Simulation summary

KCuO (space group I4/mmm), +3% biaxial strain in the (001) plane, other dimensions held | vdW-DF-cx | calculated bandgap: 1.11 eV
LaCoNiAs2 (space group I-4m2), -2% uniaxial strain along [001] | optB86b-vdW | magnetic moment: 0.10 μB/atom
TiCuAl (space group Imma, orthorhombic) | LDA | DOS near E$_F$ (about ±0.2 eV): 1.043 states/eV per atom | spin polarization P close to the Fermi level: -13.90 % | largest single-site spin moment (m$_{max}$): 0.502 Bohr magnetons
GaAl$_3$P$_2$Sb$_2$ (space group P$\bar{4}$m2, tetragonal) | MS-B86bl | mean atomic volume: 24.9 Å³/atom
ZrMo2Se8 (space group P-3m1) | PET-OMAD-S+D3(BJ) (machine-learned potential) (remark: doubtful: it relaxed to a cell whose proportions differ from the given one's by over 8%; without LO-TO splitting) | highest-frequency Γ mode without LO–TO splitting: 366 cm^-1
K$_2$MoO$_2$S$_2$ (space group C2/c, monoclinic) | HSE06 (remark: without LO-TO splitting) | highest-frequency Γ mode without LO–TO splitting: 911 cm^-1
ScZrW$_4$ (space group F$\bar{4}$3m, cubic) | HSE06 | mean atomic volume: 18.3 Å³/atom
CdAlBiS (space group R3m, rhombohedral) | PBEsol | bulk modulus K: 48 GPa
GaTaO$_4$ (space group C2/m, monoclinic) | PBEsol | calculated smallest valence-to-conduction band gap at the same k-point: 4.410 eV
ZnIn$_2$SnP$_4$ (space group I$\bar{4}$2m, tetragonal) | PET-OMat-S (machine-learned potential) (remark: without LO-TO splitting) | highest-frequency Γ mode without LO–TO splitting: 334 cm^-1
MoW$_3$ (space group Immm, orthorhombic), -1% biaxial strain in the (010) plane | PET-OMat-S (machine-learned potential) (remark: without LO-TO splitting) | highest-frequency Γ mode without LO–TO splitting: 253 cm^-1
Al$_4$Se$_5$S (space group P1, triclinic) | PET-OMAD-S+D3(BJ) (machine-learned potential) | bulk modulus K: 40 GPa
HgIn$_4$Sb$_4$S (space group R3m, rhombohedral) | CHGNet 0.3.0 (machine-learned potential) | mean atomic volume: 34.4 Å³/atom
CuNiGaAl (space group P4mm, tetragonal) | SevenNet-l3i5 (machine-learned potential) (remark: doubtful: it relaxed to a cell whose proportions differ from the given one's by over 8%) | elastic stiffness c44: 26.81 GPa | Poisson's ratio (Voigt–Reuss–Hill average): 0.405 | longitudinal wave velocity of the polycrystalline aggregate: 4.924 km s⁻¹ | transverse acoustic velocity v$_T$ in polycrystalline form: 1.966 km s⁻¹ | elastic-constant Debye temperature T$_D$: 282.1 K
Li$_2$PbCl$_4$ (space group C2/m, monoclinic) | r2SCAN | hole effective mass (harmonic mean over directions): 1.474 m_0
TaAu$_2$ (space group P6$_3$/mmc, hexagonal) | PET-OMat-S (machine-learned potential) | Voigt–Reuss–Hill shear modulus: 44.59 GPa | E$_{Hill}$: 123.9 GPa | elastic stiffness c11: 270.1 GPa | elastic stiffness c12: 179.5 GPa | elastic stiffness c13: 118.5 GPa | elastic stiffness c33: 311.8 GPa
Al3As2Sb (space group P3m1) | SCAN (remark: doubtful: it includes the strain energy of another functional's geometry) | formation energy from the elements: -0.43 eV atom⁻¹
MnNi$_3$S$_4$ (space group P$\bar{4}$3m, cubic), -0.75% biaxial strain in the (110) plane | PBEsol | DOS near E$_F$ (about ±0.2 eV): 0.530 states/eV per atom | strain energy per atom: 0.714 meV atom⁻¹ | mean in-plane normal stress in the tension-positive convention: -0.923 GPa
ScAl$_4$P$_5$ (space group I$\bar{4}$, tetragonal) | r2SCAN+SOC | calculated bandgap: 2.08 eV
CuYTe$_2$ (space group I$\bar{4}$2d, tetragonal) | HSE06 | formation energy from the elements: -0.92 eV atom⁻¹
K$_2$ScSbTe$_3$S (space group Pm, monoclinic) | MACE-MPA-0 (machine-learned potential) | mean atomic volume: 32.3 Å³/atom
AgCu$_2$PS$_4$ (space group Pmn2$_1$, orthorhombic), +1.6% uniaxial strain along [010] | r2SCAN | distance from copper to the furthest atom in its first coordination sphere: 2.318 angstrom | average Poisson strain: -0.497 %
Pd$_3$In (space group Pm$\bar{3}$m, cubic) | r2SCAN | elastic stiffness c44: 69.43 GPa | Poisson's ratio (Voigt–Reuss–Hill average): 0.377 | longitudinal wave velocity of the polycrystalline aggregate: 4.420 km s⁻¹ | transverse acoustic velocity v$_T$ in polycrystalline form: 1.963 km s⁻¹ | elastic-constant Debye temperature T$_D$: 261.4 K
Sr$_2$Cu$_3$O$_5$ (space group Cmmm, orthorhombic) | HISS+SOC | mean atomic volume: 13.0 Å³/atom